DFT results

Calculations on the reaction Al (adatom) + Ga (top layer) → Al (top layer) + Ga (adatom) (an adatom's exchange into the top layer) on GaSb(110) surface without adsorbates (1.58 nm² supercell) with transition-state theory on RPBE//r²SCAN+rVV10 (remark: not checked against measurements; its electronic state is in doubt) yield a base-10 logarithm of the barrier-crossing rate constant in s⁻¹ at 400 °C of 8.7, a base-10 logarithm of the barrier-crossing rate constant in s⁻¹ at 550 °C of 9.5 and a base-10 logarithm of the barrier-crossing rate constant in s⁻¹ at 700 °C of 10.1.
Calculations on the ligand transfer F* + AlCl(CH3)2 → CH3* + AlFCl(CH3), which hands CH3 to a top Zn atom (originally bonded to 4 F and 1 O) on fluorinated wurtzite ZnO(10-10), with 11.9 F per nm² (1.34 nm² cell) with transition-state theory on r²SCAN+rVV10 (remark: this method missed its lab check on barriers; a higher saddle may lie on the way; a lower path may exist; the products lie above the transition state; the surface is metastable, as it has a lower form) yield a log10 of the unimolecular rate constant in s⁻¹ at 150 °C, adsorbed state to transition state of -0.6, a log10 of the unimolecular rate constant in s⁻¹ at 250 °C, adsorbed state to transition state of 1.9 and a log10 of the unimolecular rate constant in s⁻¹ at 350 °C, adsorbed state to transition state of 3.6.
Calculations on the reaction H* + H* → H2(g) (recombinative desorption) at the two atoms of one dimer (Si-H and Si-H) on otherwise clean Si(001)-2×1 with one As atom occupying the closest equivalent top site that is not bonded to the site (2.36 nm² supercell) with transition-state theory on r²SCAN+rVV10 (remark: this method missed its lab check on barriers) yield a base-10 logarithm of the barrier-crossing rate constant in s⁻¹ at 400 °C of -5.4, a base-10 logarithm of the barrier-crossing rate constant in s⁻¹ at 600 °C of -1.0, a base-10 logarithm of the barrier-crossing rate constant in s⁻¹ at 800 °C of 1.7 and a base-10 logarithm of the barrier-crossing rate constant in s⁻¹ at 1000 °C of 3.6.
With transition-state theory on HSE06-D3(BJ)//r²SCAN+rVV10, we obtain for the reaction H* + H* → H2(g) (recombinative desorption) at neighbouring atoms of two dimers in one row (Ge-H and Ge-H) on otherwise clean Ge(001)-2×1, with one As atom as the first atom's partner in its dimer (2.56 nm² cell) (remark: r2SCAN+rVV10 missed its lab check on barriers) a base-10 logarithm of the barrier-crossing rate constant in s⁻¹ at 300 °C of -1.1, a base-10 logarithm of the barrier-crossing rate constant in s⁻¹ at 400 °C of 1.1 and a base-10 logarithm of the barrier-crossing rate constant in s⁻¹ at 500 °C of 2.7.
Calculations on the reaction N-MoCl4* + NH3 + NH3 → N-MoCl3(NH2)* + NH3·HCl (co-reactant's ligand exchange; following N-H* + MoCl5 → N-MoCl4* + HCl; the grafted Mo is bonded to one N of the surface; one surface proton has also moved) on β-Si₃N₄(0001), surface coverage 6.0 NH₂ nm⁻² and 6.0 NH nm⁻² (1.50 nm² supercell) with transition-state theory on RPBE//r²SCAN+rVV10 (remark: r2SCAN+rVV10 missed its lab check on barriers; the products lie above the transition state; the saddle may be that of another motion) yield a log10 of the rate coefficient in s⁻¹ for crossing the barrier out of the adsorbed state at 100 °C of -0.5, a log10 of the rate coefficient in s⁻¹ for crossing the barrier out of the adsorbed state at 200 °C of 2.1, a log10 of the rate coefficient in s⁻¹ for crossing the barrier out of the adsorbed state at 300 °C of 3.7 and a log10 of the rate coefficient in s⁻¹ for crossing the barrier out of the adsorbed state at 400 °C of 4.9.
With transition-state theory on HSE06-D3(BJ)//r²SCAN+rVV10 with a ωB97M-V cluster correction, we obtain for the reaction BH2* + H* → BH* + H2(g) (elimination from an adsorbed fragment; the group's H leaves with the other site's H, and its B atom bonds to that site) at two bonded surface atoms (Si-BH2 and Si-H) on otherwise saturated H/Si(110) surface (cell area 1.25 nm²) (remark: not checked against measurements; an unconfirmed saddle) a common logarithm of the barrier-crossing rate coefficient in s⁻¹ at 400 °C of -1.8, a common logarithm of the barrier-crossing rate coefficient in s⁻¹ at 600 °C of 1.9, a common logarithm of the barrier-crossing rate coefficient in s⁻¹ at 800 °C of 4.3 and a common logarithm of the barrier-crossing rate coefficient in s⁻¹ at 1000 °C of 6.0.
With transition-state theory on r²SCAN+rVV10, we obtain for the reaction Si2H6(g) + H* → SiH3* + SiH4(g) (exchange with a surface group; the molecule's Si atom gives one of its own H atoms to the leaving group, and takes the surface's) at a surface Si atom on strained Si₀.₇₅Ge₀.₂₅(001)-(2×1):H, lattice-matched in plane to Si (strain −1.0%) (2.36 nm² supercell) (remark: not checked against measurements; one random arrangement of the alloy) a log10 of the rate coefficient in s⁻¹ for crossing the barrier out of the adsorbed state at 800 °C of 4.0.
Calculations on the etch step (*O)3SiF + H2O(g) + H2O(g) → (*O)2SiF(OH) + *OH + H2O(g) (H2O breaking the Si-O back bond, with a second H2O as the proton's relay) on a-SiO₂ surface with OH coverage of 4.1 nm⁻² (reacting Si: initial d(Si-F) = 1.58 Å, d(Si-O) = 1.60, 1.61, 1.63 Å, 1.61 Å bond broken, 1.45 nm² supercell) with transition-state theory on rev-vdW-DF2//r²SCAN+rVV10 (remark: r2SCAN+rVV10 missed its lab check on barriers; a higher saddle may lie on the way; one patch of a glass that a learned potential made; one site of one small amorphous model; other bonds change too; the reference surface relaxed to a lower form; the surface is metastable, as it has a lower form) yield a common logarithm of the rate coefficient in s⁻¹ for crossing the barrier from the adsorbed state at 25 °C of -2.2, a common logarithm of the rate coefficient in s⁻¹ for crossing the barrier from the adsorbed state at 250 °C of 2.8 and a common logarithm of the rate coefficient in s⁻¹ for crossing the barrier from the adsorbed state at 600 °C of 5.3.
Calculations on the reaction Si3H8(g) + H* → SiH3* + Si2H6(g) (exchange with a surface group; the molecule's Si atom gives one of its own H atoms to the leaving group, and takes the surface's) at a surface Si atom on H-covered Si0.5Ge0.5(001)-2×1, strained to the lattice of Si (−2.0%) (2.36 nm² cell) with transition-state theory on r²SCAN+rVV10 (remark: not checked against measurements; a higher saddle may lie on the way; one random arrangement of the alloy) yield a log10 of the rate coefficient in s⁻¹ for crossing the barrier out of the adsorbed state at 800 °C of 3.9 and a log10 of the rate coefficient in s⁻¹ for crossing the barrier out of the adsorbed state at 1000 °C of 5.3.
With transition-state theory on HSE06-D3(BJ)//r²SCAN+rVV10, we obtain for the reaction Al(CH3)3(g) → Al(CH3)2* + CH3* (dissociative adsorption; Al(CH3)2 goes to the N atom and CH3 to the Ga atom) at two top atoms that surface each other across a trough (bare Ga and bare N) on clean GaN(10-10) (1.32 nm² cell) (remark: r2SCAN+rVV10 missed its lab check on barriers) a log10 of the rate coefficient in s⁻¹ for crossing the barrier out of the adsorbed state at 700 °C of 11.6, a log10 of the rate coefficient in s⁻¹ for crossing the barrier out of the adsorbed state at 900 °C of 11.7 and a log10 of the rate coefficient in s⁻¹ for crossing the barrier out of the adsorbed state at 1100 °C of 11.7.
With transition-state theory on ωB97M-V//r²SCAN+rVV10, we obtain for the reaction NH3(g) → NH2* + H* (dissociative adsorption) at two neighbouring top atoms (bare Si and bare Si) on 4H-SiC(0001) with all other sites capped by H (0.98 nm² supercell) (remark: r2SCAN+rVV10 missed its lab check on barriers; a spin crossing wasn't calculated) a log10 of the rate coefficient in s⁻¹ for crossing the barrier out of the adsorbed state at 1100 °C of 12.5, a log10 of the rate coefficient in s⁻¹ for crossing the barrier out of the adsorbed state at 1350 °C of 12.6 and a log10 of the rate coefficient in s⁻¹ for crossing the barrier out of the adsorbed state at 1600 °C of 12.7.
With transition-state theory on rev-vdW-DF2//r²SCAN+rVV10, we obtain for the etch step *PtCl2 + *Cl → PtCl3(g) (the Pt is an adatom, and takes Cl from the terrace) on Pt(111) + 0.9 Cl nm⁻² (terrace) (1.07 nm² supercell) (remark: not checked against measurements; a higher saddle may lie on the way; its electronic state is in doubt; the products lie above the transition state) a log10 of the first-order rate constant k (s⁻¹) for crossing the barrier at 25 °C of 4.2, a log10 of the first-order rate constant k (s⁻¹) for crossing the barrier at 250 °C of 7.9 and a log10 of the first-order rate constant k (s⁻¹) for crossing the barrier at 600 °C of 9.8.